Computed values

When O vacancy in LiInO2 (Pmm2) is calculated with r2SCAN, against HSE06's band edges, the defect's deepest level, from the nearer band edge is 1.06 eV.
When Zr on Pa's site in PaOBr3 (C2/m) is calculated with r2SCAN+rVV10, against HSE06's band edges, the defect's deepest level, from the nearer band edge is 1.24 eV and the dopant acceptor level above the valence-band top is 1.24 eV.
When an As(Se) center in CsTl(SeH)₂ (I4/m) is calculated with r2SCAN+rVV10, against HSE06's band edges, the defect's deepest level, from the nearer band edge is 0.91 eV, the defect's donor level, below the conduction-band bottom is 0.91 eV and the dopant acceptor level above the valence-band top is 1.64 eV.
We ran r2SCAN, against HSE06's band edges on a Zn(Ga) center in ordered K₀.₅Na₀.₅GaO₂ (C2) and found that its defect's deepest level, from the nearer band edge is 1.80 eV and its defect's acceptor level, above the valence-band top is 1.80 eV.
We ran r2SCAN+rVV10, against HSE06's band edges on an Ag(Cd) center in CdSiP₂ (Pca2₁) and found that its defect's deepest level, from the nearer band edge is 0.59 eV, its defect's donor level, below the conduction-band bottom is 2.10 eV and its Ag's acceptor level above the valence-band top is 0.59 eV.
We ran r2SCAN+rVV10, against HSE06's band edges on an As(Se) center in ordered Sn₀.₂₅Ge₀.₇₅Se₂O₆ (P1̄) and found that its defect's deepest level, from the nearer band edge is 2.78 eV and its defect's acceptor level, above the valence-band top is 2.78 eV.
We ran r2SCAN+rVV10, against HSE06's band edges on Li on Mg's site in Mg3HgSe4 (P-43m) and found that its defect's deepest level, from the nearer band edge is 0.61 eV, its defect's donor level, below the conduction-band bottom is 1.86 eV and its dopant acceptor level above the valence-band top is 0.61 eV.
We ran r2SCAN+rVV10, against HSE06's band edges on a Hᵢ center in Be₃B₇N₇Te₃ (P3̄) and found that its defect's deepest level, from the nearer band edge is 0.69 eV, its defect's donor level, below the conduction-band bottom is 1.79 eV, its defect's acceptor level, above the valence-band top is 0.69 eV and its formation energy of interstitial H⁺ at the valence-band top is 1.60 eV.